DFT results

clean Ru(0001), Si atom (bonded to 2 C and 2 Cl) of intact adsorbed SiMe2Cl2, coverage 0.99 per nm²; r2SCAN ΔSCF on r2SCAN+rVV10 geometries (remark: not checked against measurements; at best metastable, as a reacted form is lower); core-level Si 2p3/2 binding-energy shift (relative to Si bonded to 2 C and 2 Cl in gaseous SiMe2Cl2, after adding the adsorbate-free surface's work function): -0.69 eV; initial-state part of the Si 2p3/2 shift (relative to Si bonded to 2 C and 2 Cl in gaseous SiMe2Cl2, after adding the adsorbate-free surface's work function): 1.68 eV; final-state (screening) part of the Si 2p3/2 shift (relative to Si bonded to 2 C and 2 Cl in gaseous SiMe2Cl2, after adding the adsorbate-free surface's work function): -2.37 eV
α-cristobalite SiO2(101) with 4.9 single silanols per nm², Si atom (in C6H18BiClSbSi2; bonded to 3 C and Sb; one of 2 alike) of the adsorbed product of the step O-BiCl2* + Sb(SiMe3)3 → O-BiCl(Sb(SiMe3)2)* + SiMe3Cl (earlier: BiCl3 binds at O-H and loses Cl as HCl), coverage 0.61 per nm²; PBEsol ΔSCF on r2SCAN+rVV10 geometries (remark: not checked against measurements; the product may have lower forms; less sure, as electrons probably drifted into a level that the hole pulls down); core-level Si 2p3/2 binding-energy shift (relative to Si bonded to 3 C and Sb in gaseous Sb(SiMe3)3): 0.05 eV
AlN(0001) with 75% OH and 25% H2O on the top-layer Al sites, Si atom (bonded to 4 Cl, and to O of the surface) of intact adsorbed SiCl4, coverage 1.00 per nm²; HSE06 ΔSCF on r2SCAN+rVV10 geometries (remark: not checked against measurements; the slab has an unscreened polarization field; the surface is metastable, as it has a lower form; partly dissociated, with a bond stretched by over 18%; a bond of the surface opens); ΔBE(Si 2p3/2) vs. gas-phase SiCl4 (reference Si bonded to 4 Cl): -2.19 eV